Simulation summary

DFT-PBEsol run on rhombohedral Pt2AgB (space group R3m, No. 160) finished: formation energy from the elements = -0.1 eV per atom
DFT-HSE06 run on tetragonal VGeO4 (space group I-4, No. 82), neutral Ge_i center, calculated in a cell of 30 atoms finished: calculated E_gap (HOMO-LUMO) = 2.362 eV, net magnetic moment of the simulation cell (spin only) = 7 Bohr magnetons, max. atomic spin moment m_s = 1.536 Bohr magnetons
DFT-r2SCAN run on Ba3Pd4Zn4 (space group I-42m), Au substituting for Zn, 1 in 12 finished: cell length a = 8.035 Å, cell length c = 8.021 Å, ⟨d_NN⟩ (dopant site, 4-fold coordination) = 2.854 Å, volumetric strain based on volume per atom = 0.688 %
TM run on monoclinic W2O3IBr3 (space group Cm, No. 8) (remark: doubtful: it includes the strain energy of another functional's geometry) finished: formation energy from the elements = -1.3 eV per atom
DFT-PBEsol run on orthorhombic Fr2Pd3Te4 (space group Fmmm, No. 69), (110) face, 8.9 Å thick film finished: E_surf = 0.6 J/m^2
DFT-r2SCAN run on β-dialuminium titanium pentaoxide (space group Cmcm, No. 63), Ni_Al center, doped with 25% nickel finished: net magnetic moment of the simulation cell (spin only) = 1 Bohr magnetons, max. atomic spin moment m_s = 0.874 Bohr magnetons
r2SCAN+rVV10 run on Sb6S4Se2Te3 (space group Cm), sheet, 1 layer (remark: doubtful: it includes the strain energy of another functional's geometry) finished: formation energy from the elements = -0.2 eV per atom
DFT-PBEsol run on monoclinic Sr2Ga2Al (space group C2/m, No. 12) finished: formation energy from the elements = -0.4 eV per atom